orthorhombic N₂OSi₂ (Cmc2₁), H-vacancy pair (Hᵢ–v(O)), charge -2, spin 1/2, about C1 symmetry, nucleus: O with 2 Si at 1.62 to 1.64 Å, 3.73 Å from the atom with the most spin by r²SCAN on HSE06 geometries (remark: in a test radical the isotropic part was over 25% off the all-electron value) → isotropic ¹⁷O hyperfine coupling a -7.67 MHz, axial ¹⁷O hyperfine coupling b (A∥ = a + 2b) -2.32 MHz
rutile TiO2 (P42/mnm), interstitial H next to interstitial H, charge +1, spin 1/2, about C1 symmetry, nucleus: O with 3 Ti at 1.89 to 2.04 Å, 2.04 Å from the atom with the most spin by r²SCAN on HSE06 geometries (remark: this charge is never the stable one; in a test radical the isotropic part was over 25% off the all-electron value) → isotropic ¹⁷O hyperfine coupling a 3.54 MHz, axial ¹⁷O hyperfine coupling b (A∥ = a + 2b) -1.67 MHz
MgO, H-vacancy pair (Hᵢ–v(Mg)), charge +1, spin 1, about Cs symmetry, nucleus: O with 6 Mg at 2.05 to 2.14 Å, 5.9 Å from the atom with the most spin by DD-PBE0 on HSE06 geometries (remark: HSE06, which gave the structure, may spread the hole too far) → isotropic ¹⁷O hyperfine coupling a -1.02 MHz, axial ¹⁷O hyperfine coupling b (A∥ = a + 2b) -2.27 MHz, quadrupole coupling eQVzz/h of ¹⁷O -0.64 MHz, net spin on the atom (in its Voronoi cell) 0.024 electrons
monoclinic ordered Hf₀.₅Zr₀.₅O₂ (Pc), Ge substituting for Hf (Ge(Hf)), polar orthorhombic phase, Hf and Zr in alternate (001) planes, charge -1, spin 1/2, about C1 symmetry, nucleus: O with 1 Ge at 1.85 Å and 2 Zr at 2.06 to 2.21 Å, 1.85 Å from the atom with the most spin by PBEsol on HSE06 geometries (remark: this charge is never the stable one) → isotropic ¹⁷O hyperfine coupling a -23.6 MHz, axial ¹⁷O hyperfine coupling b (A∥ = a + 2b) -7.18 MHz, quadrupole coupling eQVzz/h of ¹⁷O -4.05 MHz, net spin on the atom (in its Voronoi cell) 0.046 electrons
alpha-quartz SiO2 (P3221), Cu on Si's site, charge -2, spin 1/2, about C2 symmetry, nucleus: O with 1 Si at 1.56 Å and 1 Cu at 1.92 Å, 1.92 Å from the atom with the most spin, mean of 2 alike by HSE06 → isotropic ¹⁷O hyperfine coupling a -27.2 MHz, axial ¹⁷O hyperfine coupling b (A∥ = a + 2b) -6.84 MHz, quadrupole coupling eQVzz/h of ¹⁷O -3.28 MHz, field-gradient asymmetry η 0.55, net spin on the atom (in its Voronoi cell) 0.035 electrons, net s spin on the atom (in its PAW sphere) 0.003 electrons
monoclinic HfO₂ (P2₁/c), Fe substituting for Hf (Fe(Hf)), charge +2, spin 3, about C1 symmetry, nucleus: O with 3 Hf at 2.14 to 2.21 Å, 2.91 Å from the atom with the most spin by HSE06 (remark: a lower, rearranged state exists) → isotropic ¹⁷O hyperfine coupling a -8.20 MHz, axial ¹⁷O hyperfine coupling b (A∥ = a + 2b) -20.1 MHz, quadrupole coupling eQVzz/h of ¹⁷O -12.7 MHz, field-gradient asymmetry η 0.03, net spin on the atom (in its Voronoi cell) 0.767 electrons, net s spin on the atom (in its PAW sphere) 0.012 electrons
c-In₂O₃, H-F pair (Hᵢ–Fᵢ), charge +1, spin 1/2, about C1 symmetry, nucleus: O with 4 In at 2.09 to 2.40 Å, 2.45 Å from the atom with the most spin by HSE06 (remark: the defect's images may have set the spin's place) → isotropic ¹⁷O hyperfine coupling a -29.0 MHz, axial ¹⁷O hyperfine coupling b (A∥ = a + 2b) -67.4 MHz, quadrupole coupling eQVzz/h of ¹⁷O -7.10 MHz, field-gradient asymmetry η 0.24, net spin on the atom (in its Voronoi cell) 0.415 electrons, net s spin on the atom (in its PAW sphere) 0.007 electrons
beta-Ga₂O₃ (C2/m), Ni substituting for Ga (Ni(Ga)), charge 0, spin 1/2, on the Ga site with 6 O at a mean 2.00 Å, about C1 symmetry, nucleus: O with 3 Ga at 1.88 to 2.13 Å and 1 Ni at 1.89 Å, 1.89 Å from the atom with the most spin by HSE06 → isotropic ¹⁷O hyperfine coupling a -5.83 MHz, axial ¹⁷O hyperfine coupling b (A∥ = a + 2b) 3.72 MHz, net spin on the atom (in its Voronoi cell) -0.031 electrons, net p spin on the atom (in its PAW sphere) -0.027 electrons
InGaZnO4 (P2/m), Li on Zn's site, Ga and Zn ordered in rows, charge 0, spin 1/2, about C1 symmetry, nucleus: O with 2 Ga at 1.86 to 2.12 Å and 2 Zn at 2.03 to 2.04 Å, 2.64 Å from the atom with the most spin by DD-PBE0 on HSE06 geometries → isotropic ¹⁷O hyperfine coupling a -5.62 MHz, axial ¹⁷O hyperfine coupling b (A∥ = a + 2b) -9.67 MHz, quadrupole coupling eQVzz/h of ¹⁷O -2.72 MHz, net spin on the atom (in its Voronoi cell) 0.051 electrons
monoclinic O₂Zr (P2₁/c), C substituting for O (C(O)), charge +1, spin 1/2, on the O site with 3 Zr at a mean 2.09 Å, about C1 symmetry, nucleus: O with 4 Zr at 2.16 to 2.29 Å, 2.65 Å from the atom with the most spin by r²SCAN on HSE06 geometries (remark: this charge is never the stable one; in a test radical the isotropic part was over 25% off the all-electron value) → isotropic ¹⁷O hyperfine coupling a -10.9 MHz, axial ¹⁷O hyperfine coupling b (A∥ = a + 2b) -4.50 MHz
alpha-Al₂O₃, Fe substituting for Al (Fe(Al)), charge -2, spin 3/2, about C3 symmetry, nucleus: O with 3 Al at 1.77 to 1.87 Å and 1 Fe at 2.02 Å, 2.02 Å from the atom with the most spin, mean of 3 alike by PBEsol on HSE06 geometries → isotropic ¹⁷O hyperfine coupling a -6.72 MHz, axial ¹⁷O hyperfine coupling b (A∥ = a + 2b) -1.71 MHz, quadrupole coupling eQVzz/h of ¹⁷O 1.83 MHz, net spin on the atom (in its Voronoi cell) 0.034 electrons
Si, O-C pair (Oᵢ–Cᵢ), charge +1, spin 1/2, about Cs symmetry, nucleus: O with 3 Si at 1.77 to 1.84 Å, part of the defect, 2.53 Å from the atom with the most spin by r²SCAN on HSE06 geometries (remark: sensitive to the k-mesh; in a test radical the isotropic part was over 25% off the all-electron value) → isotropic ¹⁷O hyperfine coupling a 3.08 MHz, axial ¹⁷O hyperfine coupling b (A∥ = a + 2b) 0.38 MHz